{"compound": "tetragonal TaBe12", "space_group": "No. 139", "system": "at the r2SCAN equilibrium geometry", "method": "DFT-PBEsol", "ballistic conductance per area (across the (001) plane) [×10¹⁵ S/m²]": 0.592, "ballistic conductance per area (across the (100) plane) [×10¹⁵ S/m²]": 0.407, "ballistic conductance per area (across the (110) plane) [×10¹⁵ S/m²]": 0.426, "ballistic conductance per area (across the (101) plane) [×10¹⁵ S/m²]": 0.551, "ballistic conductance per area (across the (111) plane) [×10¹⁵ S/m²]": 0.526}
{"compound": "TaH2", "space_group": "Fm-3m", "system": "r2SCAN structure", "method": "DFT-r2SCAN", "ballistic conductance per area (across the (001) plane) [×10¹⁵ S/m²]": 1.05, "ballistic conductance per area (across the (110) plane) [×10¹⁵ S/m²]": 1.01, "ballistic conductance per area (across the (111) plane) [×10¹⁵ S/m²]": 1.02}